According to r²SCAN0, PbZn6Pd7F42 (space group R-3, No. 148) has a mass density of 5.10 g/cc and an E_hull (compound itself excluded from the hull) of 17 meV/atom.
At the HSE06 level, SrAgVO4 (space group P2_1/c, No. 14) shows a calculated electronic band gap of 4.1 eV.
At the r²SCAN+rVV10 level, NaCaMgHfCo3Si3 (space group P4/nmm, No. 129) shows a cell volume per atom of 18 A^3/atom.
According to r²SCAN+rVV10, the (102) surface of HgBeTe2 (space group P-42c) has an E_surf of 0.4 J/m².